{"compound": "Ca2Ag3In2(001)", "space_group": "C2/m", "system": "6.5 Å thin film", "method": "GGA-PBEsol", "remark": "doubtful", "N(E) within ~0.2 eV of EF [states/eV per atom]": 0.446}
{"compound": "Ag2Te3(001)", "space_group": "Immm", "system": "5.0 Å thin film", "method": "MS-B86bl", "N(E) within ~0.2 eV of EF [states/eV per atom]": 0.818}
{"compound": "Hf5NbRu6(001)", "space_group": "Immm", "system": "6.8 Å thin film", "method": "r2SCAN meta-GGA", "N(E) within ~0.2 eV of EF [states/eV per atom]": 0.654}
{"compound": "monoclinic tungsten diphosphide(010)", "system": "7.9 Å thin film", "method": "r2SCAN meta-GGA", "N(E) within ~0.2 eV of EF [states/eV per atom]": 0.468}
{"compound": "Ti2Ru3Ni2Al3", "space_group": "P4mm", "system": "(110) surface, 8.5 Å film", "method": "GGA-PBEsol", "N(E) within ~0.2 eV of EF [states/eV per atom]": 0.565}
{"compound": "zirconium monogermanide (ZrGe)", "space_group": "Cmcm", "system": "(010)-oriented surface, 20.1 Å thin film", "method": "r2SCAN meta-GGA", "N(E) within ~0.2 eV of EF [states/eV per atom]": 0.499}
{"compound": "MgRuIrGe(110)", "space_group": "F-43m", "system": "4.3 Å thin film", "method": "MS1", "N(E) within ~0.2 eV of EF [states/eV per atom]": 1.360}
{"compound": "Be6NiZn(11-20)", "space_group": "R-3m", "system": "5.5 Å thin film", "method": "GGA-PBEsol", "N(E) within ~0.2 eV of EF [states/eV per atom]": 0.374}
{"compound": "YMn2GeSi", "system": "(100)-oriented film, around 8 angstroms thick, outermost manganese swapped out for iron", "method": "GGA-PBEsol", "N(E) within ~0.2 eV of EF [states/eV per atom]": 0.708, "DOS spin polarization near EF [%]": -18.05, "highest spin moment of any atom [μB]": 1.877}
{"compound": "LaRh2P2(100)", "space_group": "I4/mmm", "system": "8.3 Å thin film", "method": "HSE06 hybrid DFT", "N(E) within ~0.2 eV of EF [states/eV per atom]": 0.412}
{"compound": "LaZn2GaAl", "space_group": "Imm2", "system": "(010) surface, 10.5 Å film", "method": "GGA-PBEsol", "N(E) within ~0.2 eV of EF [states/eV per atom]": 0.571}
{"compound": "WRuNi2", "space_group": "I4/mmm", "system": "(100) surface, 7.3 Å film", "method": "r2SCAN meta-GGA", "N(E) within ~0.2 eV of EF [states/eV per atom]": 0.990}